{"formula": "amorphous InGaZnO4 of low density (5.24 g/cm³)", "case": "O atom (bonded to 2 Ga and 1 Zn; 3.15 Å from the defect) at an O vacancy (charge 0; the missing O was bonded to 2 Ga and 1 Zn; nearest metals Ga at 1.5 Å, Ga at 1.6 Å, Zn at 1.9 Å, Zn at 3.1 Å and Ga at 3.7 Å)", "xc": "HSE06 on r2SCAN geometries", "remark": "such values missed their lab check; a learned potential made the glass", "NQCC C_Q for ¹⁷O [MHz]": 4.28}